| formula | space group | case | method | remark | result |
|---|---|---|---|---|---|
| amorphous indium gallium zinc oxide with an atomic ratio of In:Ga:Zn = 2:1:1 | - | O atom (bonded to 2 In, 1 Ga and 1 Zn; 2.78 Å from the defect) at an O vacancy holding one H (charge -1; as H on metal; the missing O was bonded to 1 In, 1 Ga and 1 Zn; nearest metals In at 2.2 Å, In at 2.6 Å, Ga at 3.3 Å, Zn at 3.6 Å and Ga at 3.8 Å) | DFT (r2SCAN) | such values missed their lab check; a learned potential made the glass; it may ionize in a larger cell; metals trap two of the electrons, and in HSE06 such forms are almost never as stable as charge +1; includes a lasting rearrangement of the glass | quadrupole coupling C_Q of ¹⁷O 3.36 MHz; field-gradient asymmetry η 0.54 |
| polar orthorhombic (Pca21) Hf0.5Zr0.5O2 with La on 3.12% of the cation sites, Gd on 3.12% of the cation sites and compensating vacancies on 1.56% of the O sites | - | stress-free, one quasi-random Hf15Zr15LaGdO63 cell | DFT (PBEsol) | not checked against measurements | mean optical permittivity 5.29 |
| gas-phase reaction InEt2(hmds) → InEt2 + hmds | - | hmds: bis(trimethylsilyl)amido | PBE0-D3(BJ) | not checked against measurements | bond dissociation enthalpy at 298 K 340.4 kJ/mol; reaction entropy at 298 K and 1 bar 221 J/(mol K) |
| amorphous In-Ga-Zn oxide (In:Ga:Zn = 5:1:6) | - | Zn atom (bonded to 4 O; to 5 O without the defect; 2.34 Å from the defect) at an O vacancy (charge 0; the missing O was bonded to 2 In and 2 Zn; nearest metals Zn at 2.1 Å, In at 2.3 Å, Zn at 2.3 Å, In at 2.5 Å and Zn at 2.9 Å) | DFT (r2SCAN) | not checked against measurements; a learned potential made the glass; it may ionize in a larger cell; with the core hole its sign may differ | initial-state Zn 1s binding-energy shift (relative to its element's mean in the defect-free film) 0.42 eV; initial-state Zn 1s binding-energy shift (relative to the same atom without the defect) 0.71 eV |
| Ba,Nb-codoped polar orthorhombic ZrO2 (Pca2₁) with 3.12% Ba and 6.25% Nb on the cation sites | - | fully relaxed (zero stress), one Zr29Nb2BaO64 SQS realization, single ferroelectric domain, Voigt axes 1 ∥ long lattice vector and 3 ∥ P counted from fluorite | hybrid DFT (HSE06) | not checked against measurements | elastic constant C44 82 GPa; elastic constant C55 72 GPa; elastic constant C66 110 GPa |
| tetragonal (P42/nmc) ZrO2 | - | clamped to the polar phase's (101) plane at +1% biaxial strain, in its own lowest orientation | DFT (LDA) | not checked against measurements | mean optical permittivity 5.58 |
| Si0.5Ge0.5(100)-2×1 surface with one hydrogen atom bonded to each end of every dimer | - | reaction Ge-H* + Si2H6 → Ge-SiH2(SiH3)* + H2, 1.22 nm² supercell, gas pressure 10 Pa | transition-state theory on HSE06-D3(BJ)//r2SCAN+rVV10 | r2SCAN+rVV10 missed its lab check on sticking probabilities; one random arrangement of the alloy | log10 of the net rate per site in s⁻¹, ignoring competing reactions (150 °C) -16.5; log10 of the net rate per site in s⁻¹, ignoring competing reactions (250 °C) -13.2; log10 of the net rate per site in s⁻¹, ignoring competing reactions (350 °C) -10.9; log10 of the net rate per site in s⁻¹, ignoring competing reactions (450 °C) -9.3 |
| β-Si3N4 | - | rhodium-on-silicon substitution, net spin moment: 1 μB for charge -4, 0 μB for charge -5 | DFT (r2SCAN) | an unsure charge correction; such barriers missed their lab check, and real ones can be far lower | classical capture barrier from the configuration-coordinate curves (electron capture at charge -4) 0.16 eV; Marcus capture barrier (electron capture at charge -4) 0.15 eV |
| decomposition of chemisorbed or physisorbed CH3CHCH to surface-bound CH3CCH and H on Co/Si-terminated CoSi2(110) | - | - | RPBE//rev-vdW-DF2 | - | activation barrier from the adsorbed reactant 0.86 eV |
| CaF2 | Fm-3m | interstitial Ti, with the pure elements as reservoirs | hybrid DFT (HSE06) | a lower state may be missing; the guest may have taken a host atom's site; a hybrid suits this metal reservoir poorly; not checked against measurements | formation energy with Fermi level at valence band top (charge +4) -16.76 eV; formation energy with Fermi level at valence band top (charge +3) -13.89 eV |
| CHNC(ads) on Rh(111) | - | - | RPBE//rev-vdW-DF2 | the same calculation in rev-vdW-DF2 missed its lab check | formation energy (against CH4(g), NH3(g) and H2(g)) 4.55 eV |
| a-In-Zn-O (cation ratio In:Zn = 1:3) | - | Zn atom (bonded to 4 O at 1.91 to 2.13 Å), defect-free, melt-quenched sample 3 | LAK on r2SCAN geometries | such values missed their lab check; a learned potential made the glass | quadrupole coupling C_Q of ⁶⁷Zn 20.8 MHz |
| interstitial H near the SiO2/4H-SiC interfaces on both polar faces | - | 1.6 Å into the amorphous SiO2 from interface 1, the Si face, (0001), of 4H-SiC against SiO2, bonded to 1 O at charge +1, bonded to 1 Si at charge -1 | DFT (r2SCAN) | one site in one model; shallow levels aren't counted; its depth differs with its charge | stable charge with the Fermi level at the VBM of 4H-SiC 1 e; stable charge with the Fermi level at the CBM of 4H-SiC -1 e |
| Ta(NMe2)5 adsorbed on Ru(0001), with a quarter layer of O in hcp hollows (2×2) | - | associative (non-dissociative) adsorption at 0.99 nm⁻² | r2SCAN+rVV10 | - | shortest bond from adsorbate H to surface Ru 1.94 Å; largest change in C-H bond length on adsorption 0.062 Å; largest change in Ta-N bond length on adsorption 0.034 Å; largest change in C-N bond length on adsorption -0.032 Å |
| gas-phase dissociative ionization e⁻ + SnMe3(NHtBu) → SnMe3⁺ + NHtBu + 2 e⁻ | - | - | PBE0-D3(BJ)//ωB97X-D3(BJ) | not checked against measurements | thermochemical threshold energy at 0 K 9.21 eV |
| adsorbed Zr atom on Si/Zr-terminated ZrSi(001) (CrB type) | - | without surface reconstruction | DFT (r2SCAN) | not checked against measurements; its lowest form is Zr on Si's site plus Si adatom; uses lower magnetic states in which it wasn't relaxed; this ideal face wouldn't be stable in equilibrium | Vineyard attempt frequency (across [100]) 140 THz; magnitude of the saddle's imaginary frequency (across [100]) 2.7 THz |